chalcopyrite SnZnAs2 in I-42d; revPBE; lowest ω_opt(Γ) (< 0 if imaginary) 55.00 1/cm
hexagonal ordered Ge0.5Si0.5O2 in P63, at 3 GPa; DFT (PBE); electron effective mass m* 0.54 mₑ
orthorhombic Ni2Fe3 in Fmmm, under biaxial strain of -0.5% in the (001) plane; MACE-MPA-0 (machine-learned potential); average volume per atom 11.6 A^3/atom
MoSiC2 in P3m1; DFT (r2SCAN); E_form 0.13 eV/atom
MgCdAlGa3S8 in R3m; DFT (LDA); E_form -0.93 eV/atom
HfTiN2 in P-6m2; DFT (PBE) (remark: doubtful: it includes the strain energy of another functional's geometry); E_form -1.61 eV/atom
beta-Zr2N2S, shear strain of +1.5% between the [1-100] and [11-20] directions; DFT (LDA) (remark: without LO-TO splitting); highest Γ-point phonon frequency 642 1/cm
orthorhombic ordered PbS0.75Se0.25 in Cmmm; DFT (PBE); E_form -0.56 eV/atom
Sn2ScTaO6 in Fm-3m; DFT (r2SCAN); average volume per atom 13.4 A^3/atom
beta-quartz SiO2; PBE+D3(BJ) (remark: doubtful); directional harmonic mean hole mass ⟨1/m_h*⟩⁻¹ 2.652 mₑ
rhombohedral BiCuF4 in R-3m, at 5 GPa; WC; calculated energy gap 0.92 eV
orthorhombic Ni6MoZr in Pmm2; WC (remark: doubtful: it includes the strain energy of another functional's geometry); E_form -0.29 eV/atom
hexagonal HfN in P63/mmc, pressure: 5 GPa, input prototype: NiAs; PET-MAD-S 1.6 (machine-learned potential); ΔH relative to P63/mmc 367.9 meV/atom
cubic Co in Fm-3m, ε_[111] = +1.5%, uniaxial; DFT (PBE); a 3.533 Å; D_calc 8.877 g cm⁻³; average nearest-neighbor distance ⟨d_NN⟩ 2.483 Å; shortest bond length from Co to its first coordination sphere 2.483 Å; maximum first-shell bond length around cobalt 2.513 Å; average lateral strain -0.310 % [experimental value: unstrained Co (fcc, Fm-3m): a = 3.54 Å (298 K); unstrained Co (α, fcc, Fm-3m): density = 8.7 g/cm³ (high-temperature phase)]
trigonal Zn2Hg3MgS6 in P3m1, lattice parameters set to CdHg3Zn2S6 values; DFT (PBEsol); calculated smallest direct gap 0.210 eV
Hf2Ti3N5 in Immm, +3% biaxial strain in the (010) plane; DFT (PBEsol) (remark: doubtful); strain energy 34.58 meV/atom